initially bare Ge(100), with buckled dimers (p(2×2)), after adsorbing 9.4 H per nm², reaction H(g) → H(surface), 1.28 nm² cell
functional: rev-vdW-DF2//r²SCAN+rVV10
remark: r2SCAN+rVV10 missed its lab check on metals; a rebuilt layer, which a real surface needn't reach
mean energy of reaction for building up this coverage from zero: -2.71 eV

F-covered Mo(100) at a coverage of 2.5 F atoms/nm², starting from the clean surface, reaction HF(g) → F(surface) + 1/2 H2(g), 0.79 nm² cell
functional: r²SCAN+rVV10
remark: this method missed its lab check; a rebuilt layer, which a real surface needn't reach; r2SCAN+rVV10's magnetism here may be an artefact
mean energy of reaction for building up this coverage from zero: -1.76 eV

fluorinated (110) surface of rutile SnO₂, with initial terminal and bridging F coverages of 4.7 and 4.7 nm⁻², respectively, after substituting 2 F for each of 4.7 O per nm², reaction O(surface) + F2(g) → 2 F(surface) + 1/2 O2(g), 1.29 nm² cell
functional: RPBE//r²SCAN+rVV10
remark: not checked against measurements; a rebuilt layer, which a real surface needn't reach; sensitive to the slab's thickness
mean energy of reaction for building up this coverage from zero: -3.25 eV

initially bare Ru(0001), after adsorbing 7.9 F per nm², reaction HF(g) → F(surface) + 1/2 H2(g), 0.76 nm² cell
functional: RPBE//r²SCAN+rVV10
remark: r2SCAN+rVV10 missed its lab check
mean energy of reaction for building up this coverage from zero: 0.03 eV

hydroxylated monoclinic HfO2(001), with 7.6 bridging OH per nm², after replacing 1.9 OH per nm² by Br, reaction OH(surface) + HBr(g) → Br(surface) + H2O(g), 1.05 nm² cell
functional: HSE06//r²SCAN+rVV10
remark: not checked against measurements
mean energy of reaction for building up this coverage from zero: -0.03 eV
average ΔE of reaction over the coverage range from 0.9 per nm² to the present coverage: 0.00 eV

O-covered Al(111) at a coverage of 29.0 O atoms/nm², starting from the clean surface, reaction O(g) → O(surface), 0.83 nm² cell
functional: r²SCAN+rVV10
remark: this method missed its lab check; a rebuilt layer, which a real surface needn't reach
mean energy of reaction for building up this coverage from zero: -8.07 eV

rearranged configuration of the OH-covered amorphous Al₂O₃ surface after exchange of 0.9 OH groups per nm² for Cl, reaction OH(surface) + HCl(g) → Cl(surface) + H2O(g), 1.11 nm² cell
functional: r²SCAN+rVV10
remark: not checked against measurements; one patch of a glass that a learned potential made
mean energy of reaction for building up this coverage from zero: -0.39 eV

initially bare RuAl(110), after adsorbing 16.0 N per nm², reaction 1/2 N2(g) → N(surface), 1.00 nm² cell
functional: r²SCAN+rVV10
remark: this method missed its lab check; a rebuilt layer, which a real surface needn't reach; r2SCAN+rVV10's magnetism here may be an artefact
mean energy of reaction for building up this coverage from zero: -0.54 eV
average ΔE of reaction over the coverage range from 12.0 per nm² to the present coverage: -0.43 eV

Si(110):H with one H on every top-layer Si atom, after uptake of 4.8 HF per nm², reaction HF(g) → HF(surface, split or whole), 1.25 nm² cell
functional: r²SCAN+rVV10
remark: this method missed its lab check on metals; a rebuilt layer, which a real surface needn't reach
mean energy of reaction for building up this coverage from zero: -1.18 eV
average ΔE of reaction over the coverage range from 3.2 per nm² to the present coverage: -1.40 eV

initially clean AlN(101̄0) with 6.5 nm⁻² of N replaced, each by 3 F, reaction N(surface) + 3/2 F2(g) → 3 F(surface) + 1/2 N2(g), 0.93 nm² cell
functional: RPBE//r²SCAN+rVV10
remark: not checked against measurements; a rebuilt layer, which a real surface needn't reach
mean energy of reaction for building up this coverage from zero: -11.58 eV

α-quartz SiO₂(0001), 9.7 geminal silanols/nm², after 6.3 OH/nm² were exchanged for Cl, reaction OH(surface) + 1/2 Cl2(g) → Cl(surface) + 1/2 O2(g) + 1/2 H2(g), 1.44 nm² cell
functional: HSE06//r²SCAN+rVV10
remark: not checked against measurements
mean energy of reaction for building up this coverage from zero: 2.12 eV

Cl-covered Pt(110) at a coverage of 6.9 Cl atoms/nm², starting from the clean surface, reaction Cl(g) → Cl(surface), 0.87 nm² cell
functional: r²SCAN+rVV10
remark: this method missed its lab check; its electronic state is in doubt; r2SCAN+rVV10's magnetism here may be an artefact
mean energy of reaction for building up this coverage from zero: -3.24 eV